First-principles data

hybrid DFT (HSE06) gives V3Zn2N (space group P4132) (r2SCAN structure) (remark: this method found a gap on its coarse mesh, which may be false) a product ρλ of resistivity and mean free path (constant mean free path) of 52.8 ×10⁻¹⁶ Ω m². hybrid DFT (HSE06) predicts that tetragonal CaRh₂Si₂ (space group I4/mmm) (at the r2SCAN equilibrium geometry) has a product ρλ of resistivity and mean free path (constant mean free path, along a) of 19.8 ×10⁻¹⁶ Ω m², a product ρλ of resistivity and mean free path (constant mean free path, along c) of 12.9 ×10⁻¹⁶ Ω m² and a product ρλ of resistivity and mean free path (constant mean free path, from the conductivity's mean over directions) of 16.8 ×10⁻¹⁶ Ω m². r²SCAN+SOC predicts that tetragonal Ba₅Pb₃ (space group I4/mcm) (at the r2SCAN equilibrium geometry) (remark: the structure isn't fully relaxed) has a product ρλ of resistivity and mean free path (constant mean free path, along a) of 89.1 ×10⁻¹⁶ Ω m², a product ρλ of resistivity and mean free path (constant mean free path, along c) of 240 ×10⁻¹⁶ Ω m² and a product ρλ of resistivity and mean free path (constant mean free path, from the conductivity's mean over directions) of 113 ×10⁻¹⁶ Ω m². DFT-PBEsol gives tetragonal Sn₃Sr₅ (space group I4/mcm) (at the r2SCAN equilibrium geometry) (remark: the structure isn't fully relaxed) a product ρλ of resistivity and mean free path (constant mean free path, along a) of 126 ×10⁻¹⁶ Ω m², a product ρλ of resistivity and mean free path (constant mean free path, along c) of 229 ×10⁻¹⁶ Ω m² and a product ρλ of resistivity and mean free path (constant mean free path, from the conductivity's mean over directions) of 149 ×10⁻¹⁶ Ω m². hybrid DFT (HSE06) gives orthorhombic Ga₂LuNi (space group Cmcm) (r2SCAN-relaxed structure, a < c < b) a product ρλ of resistivity and mean free path (constant mean free path, along a) of 11.8 ×10⁻¹⁶ Ω m², a product ρλ of resistivity and mean free path (constant mean free path, along b) of 19.2 ×10⁻¹⁶ Ω m², a product ρλ of resistivity and mean free path (constant mean free path, along c) of 19.8 ×10⁻¹⁶ Ω m² and a product ρλ of resistivity and mean free path (constant mean free path, from the conductivity's mean over directions) of 16.0 ×10⁻¹⁶ Ω m². DFT-PBEsol gives orthorhombic Hf₅P₇Pd₉ (space group Amm2) (r2SCAN-relaxed structure, a < c < b) a product ρλ of resistivity and mean free path (constant mean free path, along a) of 46.4 ×10⁻¹⁶ Ω m², a product ρλ of resistivity and mean free path (constant mean free path, along b) of 107 ×10⁻¹⁶ Ω m², a product ρλ of resistivity and mean free path (constant mean free path, along c) of 44.7 ×10⁻¹⁶ Ω m² and a product ρλ of resistivity and mean free path (constant mean free path, from the conductivity's mean over directions) of 56.2 ×10⁻¹⁶ Ω m². DFT (r2SCAN) predicts that tetragonal dizirconium silicide (Zr₂Si) (space group I4/mcm) (at the r2SCAN equilibrium geometry) has a product ρλ of resistivity and mean free path (constant mean free path, along a) of 28.5 ×10⁻¹⁶ Ω m², a product ρλ of resistivity and mean free path (constant mean free path, along c) of 11.7 ×10⁻¹⁶ Ω m² and a product ρλ of resistivity and mean free path (constant mean free path, from the conductivity's mean over directions) of 19.3 ×10⁻¹⁶ Ω m². hybrid DFT (HSE06) predicts that tetragonal BaGe₂Rh₂ (space group I4/mmm) (at the r2SCAN equilibrium geometry) has a product ρλ of resistivity and mean free path (constant mean free path, along a) of 39.5 ×10⁻¹⁶ Ω m², a product ρλ of resistivity and mean free path (constant mean free path, along c) of 24.4 ×10⁻¹⁶ Ω m² and a product ρλ of resistivity and mean free path (constant mean free path, from the conductivity's mean over directions) of 32.7 ×10⁻¹⁶ Ω m². DFT (r2SCAN) gives La2Te5 (space group Cmcm) (r2SCAN structure, axes a < c < b) (remark: without dispersion, so weakly bound layers or chains may lie too far apart) a product ρλ of resistivity and mean free path (constant mean free path, along a) of 16.6 ×10⁻¹⁶ Ω m², a product ρλ of resistivity and mean free path (constant mean free path, along b) of 117000 ×10⁻¹⁶ Ω m², a product ρλ of resistivity and mean free path (constant mean free path, along c) of 16.6 ×10⁻¹⁶ Ω m² and a product ρλ of resistivity and mean free path (constant mean free path, from the conductivity's mean over directions) of 25.0 ×10⁻¹⁶ Ω m². hybrid DFT (HSE06) gives fcc Ca (space group Fm-3m) (r2SCAN structure) a product ρλ of resistivity and mean free path (constant mean free path) of 12.9 ×10⁻¹⁶ Ω m². DFT-PBEsol gives hexagonal Pb₃SiZr₅ (space group P6₃/mcm) (at the r2SCAN equilibrium geometry) a product ρλ of resistivity and mean free path (constant mean free path, along a) of 33.0 ×10⁻¹⁶ Ω m², a product ρλ of resistivity and mean free path (constant mean free path, along c) of 14.7 ×10⁻¹⁶ Ω m² and a product ρλ of resistivity and mean free path (constant mean free path, from the conductivity's mean over directions) of 23.3 ×10⁻¹⁶ Ω m². DFT (r2SCAN) gives CdCu₂ Laves phase (space group P6₃/mmc) (at the r2SCAN equilibrium geometry) a product ρλ of resistivity and mean free path (constant mean free path, along a) of 8.94 ×10⁻¹⁶ Ω m², a product ρλ of resistivity and mean free path (constant mean free path, along c) of 10.9 ×10⁻¹⁶ Ω m² and a product ρλ of resistivity and mean free path (constant mean free path, from the conductivity's mean over directions) of 9.50 ×10⁻¹⁶ Ω m². hybrid DFT (HSE06) gives cubic rhenium(VI) oxide (at the r2SCAN equilibrium geometry) a product ρλ of resistivity and mean free path (constant mean free path) of 12.9 ×10⁻¹⁶ Ω m². DFT-PBEsol predicts that orthorhombic CoNbSi (space group Pnma) (r2SCAN-relaxed structure, b < a < c) has a product ρλ of resistivity and mean free path (constant mean free path, along a) of 64.0 ×10⁻¹⁶ Ω m², a product ρλ of resistivity and mean free path (constant mean free path, along b) of 36.7 ×10⁻¹⁶ Ω m², a product ρλ of resistivity and mean free path (constant mean free path, along c) of 46.8 ×10⁻¹⁶ Ω m² and a product ρλ of resistivity and mean free path (constant mean free path, from the conductivity's mean over directions) of 46.7 ×10⁻¹⁶ Ω m². hybrid DFT (HSE06) predicts that hexagonal PPtY (space group P-6m2) (at the r2SCAN equilibrium geometry) has a product ρλ of resistivity and mean free path (constant mean free path, along a) of 19.5 ×10⁻¹⁶ Ω m², a product ρλ of resistivity and mean free path (constant mean free path, along c) of 16.7 ×10⁻¹⁶ Ω m² and a product ρλ of resistivity and mean free path (constant mean free path, from the conductivity's mean over directions) of 18.4 ×10⁻¹⁶ Ω m². DFT (r2SCAN) predicts that orthorhombic Hf₃Ni₂Si₃ (space group Cmcm) (r²SCAN geometry, a < b < c setting) has a product ρλ of resistivity and mean free path (constant mean free path, along a) of 27.0 ×10⁻¹⁶ Ω m², a product ρλ of resistivity and mean free path (constant mean free path, along b) of 15.8 ×10⁻¹⁶ Ω m², a product ρλ of resistivity and mean free path (constant mean free path, along c) of 15.9 ×10⁻¹⁶ Ω m² and a product ρλ of resistivity and mean free path (constant mean free path, from the conductivity's mean over directions) of 18.4 ×10⁻¹⁶ Ω m². RPBE gives Heusler InMgNi₂ (remark: not checked against measurements) a product ρλ of resistivity and mean free path (constant mean free path) of 7.89 ×10⁻¹⁶ Ω m². r²SCAN+SOC gives orthorhombic Al₆Ru (space group Cmcm) (r2SCAN-relaxed structure, b < a < c) a product ρλ of resistivity and mean free path (constant mean free path, along a) of 66.3 ×10⁻¹⁶ Ω m², a product ρλ of resistivity and mean free path (constant mean free path, along b) of 17.0 ×10⁻¹⁶ Ω m², a product ρλ of resistivity and mean free path (constant mean free path, along c) of 21.6 ×10⁻¹⁶ Ω m² and a product ρλ of resistivity and mean free path (constant mean free path, from the conductivity's mean over directions) of 25.0 ×10⁻¹⁶ Ω m². LAK gives cubic Ga₂LiPt (space group Fm-3m) (remark: not checked against measurements) a product ρλ of resistivity and mean free path (constant mean free path) of 10.2 ×10⁻¹⁶ Ω m². LAK predicts that NiAs-type NbS (space group P63/mmc) (r2SCAN structure) (remark: the lattice has imaginary phonons at 295 K in one or more functionals) has a product ρλ of resistivity and mean free path (constant mean free path, along a) of 7.44 ×10⁻¹⁶ Ω m², a product ρλ of resistivity and mean free path (constant mean free path, along c) of 8.67 ×10⁻¹⁶ Ω m² and a product ρλ of resistivity and mean free path (constant mean free path, from the conductivity's mean over directions) of 7.81 ×10⁻¹⁶ Ω m². r²SCAN+SOC predicts that orthorhombic HfPdSi (space group Pnma) (r2SCAN-relaxed structure, b < a < c) (remark: its Fermi surface is small, so slight doping could change this greatly) has a product ρλ of resistivity and mean free path (constant mean free path, along a) of 190 ×10⁻¹⁶ Ω m², a product ρλ of resistivity and mean free path (constant mean free path, along b) of 131 ×10⁻¹⁶ Ω m², a product ρλ of resistivity and mean free path (constant mean free path, along c) of 270 ×10⁻¹⁶ Ω m² and a product ρλ of resistivity and mean free path (constant mean free path, from the conductivity's mean over directions) of 181 ×10⁻¹⁶ Ω m². r²SCAN+SOC predicts that ScPt2In (space group Fm-3m) (r2SCAN structure) (remark: the lattice has imaginary phonons at 295 K in one or more functionals) has a product ρλ of resistivity and mean free path (constant mean free path) of 10.1 ×10⁻¹⁶ Ω m². LAK predicts that Lu3SnC (space group Pm-3m) (r2SCAN structure) has a product ρλ of resistivity and mean free path (constant mean free path) of 21.2 ×10⁻¹⁶ Ω m². LAK predicts that Y2Ni3Si5 (space group Ibam) (r2SCAN structure, axes c < a < b) has a product ρλ of resistivity and mean free path (constant mean free path, along a) of 35.2 ×10⁻¹⁶ Ω m², a product ρλ of resistivity and mean free path (constant mean free path, along b) of 22.1 ×10⁻¹⁶ Ω m², a product ρλ of resistivity and mean free path (constant mean free path, along c) of 19.1 ×10⁻¹⁶ Ω m² and a product ρλ of resistivity and mean free path (constant mean free path, from the conductivity's mean over directions) of 23.8 ×10⁻¹⁶ Ω m². DFT (r2SCAN) predicts that Laves phase Bi₂Cs (at the r2SCAN equilibrium geometry) (remark: without dispersion, so weakly bound layers or chains may lie too far apart) has a product ρλ of resistivity and mean free path (constant mean free path) of 15.4 ×10⁻¹⁶ Ω m². TASK predicts that orthorhombic elemental gallium (Ga) (space group Cmcm) (remark: not checked against measurements; the lattice has imaginary phonons at 295 K in one or more functionals) has a product ρλ of resistivity and mean free path (constant mean free path, along a) of 8.76 ×10⁻¹⁶ Ω m², a product ρλ of resistivity and mean free path (constant mean free path, along b) of 8.51 ×10⁻¹⁶ Ω m², a product ρλ of resistivity and mean free path (constant mean free path, along c) of 5.67 ×10⁻¹⁶ Ω m² and a product ρλ of resistivity and mean free path (constant mean free path, averaged over directions) of 7.35 ×10⁻¹⁶ Ω m². DFT-PBEsol gives Y6Pt13Al4 (space group Im-3m) (r2SCAN structure) a product ρλ of resistivity and mean free path (constant mean free path) of 29.7 ×10⁻¹⁶ Ω m². DFT (r2SCAN) predicts that TaNi2Te2 (space group Pnma) (r2SCAN structure, axes b < a < c) (remark: without dispersion, so weakly bound layers or chains may lie too far apart) has a product ρλ of resistivity and mean free path (constant mean free path, along a) of 16.2 ×10⁻¹⁶ Ω m², a product ρλ of resistivity and mean free path (constant mean free path, along b) of 15.5 ×10⁻¹⁶ Ω m², a product ρλ of resistivity and mean free path (constant mean free path, along c) of 426 ×10⁻¹⁶ Ω m² and a product ρλ of resistivity and mean free path (constant mean free path, from the conductivity's mean over directions) of 23.3 ×10⁻¹⁶ Ω m². hybrid DFT (HSE06) gives hexagonal BaGaGe (space group P6₃/mmc) (at the r2SCAN equilibrium geometry) a product ρλ of resistivity and mean free path (constant mean free path, along a) of 24.4 ×10⁻¹⁶ Ω m², a product ρλ of resistivity and mean free path (constant mean free path, along c) of 28.4 ×10⁻¹⁶ Ω m² and a product ρλ of resistivity and mean free path (constant mean free path, from the conductivity's mean over directions) of 25.6 ×10⁻¹⁶ Ω m². DFT (r2SCAN) predicts that cubic Os₃Sn₇ (space group Im-3m) (at the r2SCAN equilibrium geometry) has a product ρλ of resistivity and mean free path (constant mean free path) of 23.7 ×10⁻¹⁶ Ω m². LAK gives tetragonal Cu₂InLa₂ (space group P4/mbm) (at the r2SCAN equilibrium geometry) a product ρλ of resistivity and mean free path (constant mean free path, along a) of 21.7 ×10⁻¹⁶ Ω m², a product ρλ of resistivity and mean free path (constant mean free path, along c) of 13.7 ×10⁻¹⁶ Ω m² and a product ρλ of resistivity and mean free path (constant mean free path, from the conductivity's mean over directions) of 18.2 ×10⁻¹⁶ Ω m². DFT (r2SCAN) gives cubic AgAlLi₂ (space group F-43m) (at the r2SCAN equilibrium geometry) a product ρλ of resistivity and mean free path (constant mean free path) of 8.88 ×10⁻¹⁶ Ω m².